Calculated properties

According to HSE, the (110) surface of NSc3Zn (Cmcm) (film thickness 6.3 Å) has a work function of 2.85 eV. According to r²SCAN, the (001) surface of Ti2NbGe6 (C222) (20.2 Å film) has a work function of 4.16 eV. At the MS0 level, the (110) surface of Al3Au2Ba (C2/m) (film thickness 4.2 Å) (remark: doubtful: it includes the strain energy of another functional's geometry) shows a surface energy of 0.89 J/m². At the r2SCAN+SOC level, the (10-10) surface of AlAs2In2P (P-3m1) (film thickness 10.0 Å) shows a calculated band gap of 0.00 eV. At the SOGGA level, Au3In2Ni4 (C2/m) shows a density of states within about 0.4 eV of the Fermi level of 0.667 states/eV per atom. According to HSE, a lead dopant on a germanium site (Pb_{Ge}) in tantalum digermanide (TaGe2) (P3_212) (site fraction 1/18) (remark: doubtful: the average over energy may be far from the value at the Fermi level itself, and can even change the other way) has a density of states within about 0.4 eV of the Fermi level of 0.267 states/eV per atom. At the r²SCAN level, the (110) surface of Mo4Ta5 (I4/mmm) (film thickness 6.8 Å) shows a surface energy of 2.86 J/m². At the r2SCAN+D3(BJ) level, the (100) surface of GeSiC (I-4m2) (8.3 Å film) shows a work function of 4.62 eV.